Calculated properties

We ran PBEsol on YScGaN3 (#8) ((001) biaxial strain, ε = -3%) and found that its a is 13.89 Å, its lattice parameter b is 3.113 Å, its lattice parameter c is 6.446 Å, its mass per unit volume is 5.994 g/cc, its nearest-neighbor distance averaged over all atoms is 2.131 Å and its minimum first-shell coordination distance d_min of Ga is 2.006 Å.

We ran PBEsol on ordered Cd0.5Zn0.5S (#156) (+1% strain applied along the [11-20] axis) and found that its hole eff. mass (directional harmonic avg.) is 0.363 m_0.

When ordered LiCl0.8Br0.2 (#139) (P = 16 GPa) is calculated with HSE03, the calculated minimum direct band gap is 7.275 eV.

When GaBNP (#187) is calculated with HSE06@PBE (remark: doubtful: the step to a band edge, which was taken from another method's bands, may not hold here), the calculated minimum direct band gap is 1.890 eV.

We ran PBEsol on Ni3In2 (R-3m) (+2.4% shear strain between [11-20] and [1-100]) and found that its DOS near EF (about ±0.2 eV) is 0.516 states/eV per atom.

When In3PSb2 (#156) (fixed In3AsSb2 cell) is calculated with PBEsol, the nearest-neighbor distance averaged over all atoms is 2.709 Å and the average nearest-neighbor distance at the 4-coordinate P site is 2.668 Å.

When CeO (#160) is calculated with PBEsol (remark: not the ground state), the average volume per atom is 19.8 Å^3/atom.

When AuCuAl2 (#164) is calculated with PBEsol, the DOS near EF (about ±0.2 eV) is 0.385 states/eV per atom and the average Fermi velocity is 9.695 10⁵ m/s.